Simulation summary

crystal, symmetry, case, functional, result
Ge₂In₂STe₄, "Cm, monoclinic", pressure: 2 GPa, r2SCAN, volume per atom 27.6 Å³/atom
CoNiGeSi, "P2₁, monoclinic", -, PBE, a-axis length 4.576 Å; lattice parameter b 4.554 Å; cell length c 4.585 Å; density ρ 7.591 g/cm3; average nearest-neighbor distance 2.369 Å; β (conventional cell) 90.51 °